First-principles data

Ti2BiAlO6 (R3, rhombohedral) by r²SCAN => DOS within ~0.4 eV of EF 0.347 states/eV per atom, degree of spin polarisation around EF 64.82 %, maximum site-projected spin moment 0.780 μ_B
SrCuP (P63/mmc, hexagonal), nickel substitutional on copper, 12.5% Ni substitution by GGA-PBEsol => DOS within ~0.4 eV of EF 0.208 states/eV per atom
AuCuSn2 (P-6m2, hexagonal) by PBE+D3(BJ) (remark: doubtful) => DOS within ~0.4 eV of EF 0.311 states/eV per atom
TaNbCN (P3m1), neutral Ta-on-Nb antisite, 36-atom cell by GGA-PBEsol => DOS within ~0.4 eV of EF 0.556 states/eV per atom
InGa2SbAs2 (P3m1, trigonal), cadmium substitutional on gallium (next to 1 As and 3 Sb), 25% Cd substitution by revTPSS => DOS within ~0.4 eV of EF 0.155 states/eV per atom
ZrSi2 (Cmcm), neutral Zr interstitial, 30-atom cell by r²SCAN => DOS within ~0.4 eV of EF 0.361 states/eV per atom
Pt2Ge (P31m, trigonal) by r²SCAN => DOS within ~0.4 eV of EF 0.208 states/eV per atom
Ti5CoIn2N2 (I4/mmm, tetragonal), zirconium substitutional on titanium (site 2 of 2), 20% Zr substitution by WC (remark: not the ground state) => DOS within ~0.4 eV of EF 0.915 states/eV per atom, degree of spin polarisation around EF -10.29 %, total spin magnetic moment of the cell 1.361 μ_B, maximum site-projected spin moment 0.790 μ_B
ordered Ni3Ge0.5Si0.5 (P4/mmm, tetragonal), neutral missing germanium atom, 32 atoms/cell by GGA-PBE (remark: doubtful) => DOS within ~0.4 eV of EF 0.788 states/eV per atom, degree of spin polarisation around EF -20.23 %
Nb2WMoO8 (Pmmm), As substituting for O (next to 1 Nb and 2 W), 12.5% As by GGA-PBEsol => DOS within ~0.4 eV of EF 0.504 states/eV per atom
YNb6Sn6 (P6/mmm), Al substituting for Sn (site 2 of 3), 4.17% Al by GGA-PBE => DOS within ~0.4 eV of EF 0.452 states/eV per atom
C15 HfV2, neutral vanadium on the hafnium site, 24 atoms/cell by r²SCAN => DOS within ~0.4 eV of EF 2.015 states/eV per atom
ZrTi3N4 (Pm-3m), neutral Ti-on-Zr antisite, 32-atom cell by r²SCAN => DOS within ~0.4 eV of EF 0.422 states/eV per atom
In2S2Se (Cc, monoclinic) by GGA-PBE (remark: doubtful) => DOS within ~0.4 eV of EF 0.016 states/eV per atom
TaVN2 (Cm, monoclinic), carbon substitutional on nitrogen (site 2 of 6), 16.7% C substitution by r²SCAN => DOS within ~0.4 eV of EF 0.171 states/eV per atom
Hf2Mo2Se5Te3 (P3m1, trigonal), iodine substitutional on selenium (site 1 of 5), 6.67% I substitution by rev-vdW-DF2 => DOS within ~0.4 eV of EF 0.505 states/eV per atom
B2 ScAg (Pm-3m) by GGA-PBEsol => DOS within ~0.4 eV of EF 1.027 states/eV per atom
NbMo3S8 (P-6m2, hexagonal), neutral missing sulfur atom (site 4 of 4), 36 atoms/cell by GFN1-xTB (tight binding) (remark: doubtful: it relaxed to a cell whose proportions differ from the given one's by over 8%) => DOS within ~0.4 eV of EF 0.297 states/eV per atom
WReO6 (P4/mmm), Cl substituting for O (next to 2 W), 8.33% Cl by GGA-PBE => DOS within ~0.4 eV of EF 0.236 states/eV per atom
OsO3 (Pm-3m) by GGA-PBE (remark: doubtful) => DOS within ~0.4 eV of EF 0.371 states/eV per atom
W5Mo3 (C2/m), Re substituting for Mo (next to 4 Mo and 4 W), 16.7% Re by r²SCAN => DOS within ~0.4 eV of EF 0.497 states/eV per atom
TiMoCoAl5 (P4/mmm) by r2SCAN+rVV10 => DOS within ~0.4 eV of EF 0.652 states/eV per atom
ordered Zr0.5Ti0.5N (R-3m, rhombohedral), neutral titanium on the zirconium site, 28 atoms/cell by GGA-PBE => DOS within ~0.4 eV of EF 0.409 states/eV per atom
TiPdSi2 (P21/m, monoclinic), tin substitutional on silicon (9-fold site), 6.25% Sn substitution by GGA-PBE => DOS within ~0.4 eV of EF 0.472 states/eV per atom
CaAl2Si2 (P-3m1), neutral Si vacancy, under +1% of biaxial strain in the (0001) plane, 30-atom cell by GGA-PBEsol => DOS within ~0.4 eV of EF 0.223 states/eV per atom
Ta6B4AlSi (C2/m, monoclinic) by DFT-LDA => DOS within ~0.4 eV of EF 0.365 states/eV per atom
ordered Si2.5Ge0.5C2 (Cm, monoclinic), neutral copper at an interstitial site, 30 atoms/cell by r²SCAN => DOS within ~0.4 eV of EF 0.066 states/eV per atom
PtPdSi (C2/m, monoclinic), indium substitutional on palladium, 1 out of 8 by GGA-PBE => DOS within ~0.4 eV of EF 0.476 states/eV per atom
Pt3Se2Te4 (Cm, monoclinic) by r2SCAN+rVV10 => DOS within ~0.4 eV of EF 0.283 states/eV per atom
ZrTiSn3Se10 (Cm, monoclinic) by PBE+D3(BJ) => DOS within ~0.4 eV of EF 0.288 states/eV per atom, ΔH_mix relative to Zr2Sn3Se10 (C2/m) and Ti2Sn3Se10 (C2/m) 1.954 meV atom⁻¹
SnSi2Ge3 (P3m1, trigonal), neutral missing tin atom, 24 atoms/cell by MS2 => DOS within ~0.4 eV of EF 0.245 states/eV per atom
Si5C (I-4m2, tetragonal), nitrogen substitutional on carbon, 1 out of 5 by GGA-PBEsol => DOS within ~0.4 eV of EF 0.137 states/eV per atom